Calculated properties

Q: What does r2SCAN ΔSCF on r2SCAN+rVV10 geometries give for a C atom (in C7H12HfN; bonded to 3 H and N; C-N 1.45 Å) of the adsorbed product of the step O-Hf(C5H5)(NMe2)2* + H2 → O-HfH(C5H5)(NMe2)* + HNMe2 (earlier: HfCp(NMe2)3 binds at O-H and loses NMe2 as HNMe2) on OH-terminated α-cristobalite SiO₂(101) bearing 4.9 single Si–OH groups per square nanometer (coverage = 0.61/nm2) (remark: not checked against measurements; the product may have lower forms)?
A: The binding-energy shift of the C 1s photoelectron line from that of C with 3 H and one N as bonded neighbours in the gaseous HfCp(NMe2)3 precursor is 0.24 eV, the initial-state term of the carbon 1s core-level shift (CLS), taking carbon bonded to 3 H and N in an isolated (C₅H₅)Hf[N(CH₃)₂]₃ molecule as zero is 0.74 eV and the C 1s final-state shift with respect to C bonded to 3 H and N in the free HfCp(NMe2)3 molecule is -0.50 eV.

Q: What does RPBE ΔSCF on r2SCAN+rVV10 geometries give for a C atom (in CH3; bonded to 3 H, and to Ru of the surface; one of 2 alike) of reacted GaMe3 (split into CH3Ga (on Ru) and 2 × CH3 (on Ru)) on Ru(0001), with a quarter layer of O in hcp hollows (2×2) (coverage 0.99 per nm²) (remark: not checked against measurements; other products may be lower)?
A: The C 1s core-level shift relative to C bonded to 3 H and Ga in gas-phase GaMe3, with the work function of the adsorbate-free surface added is -1.99 eV.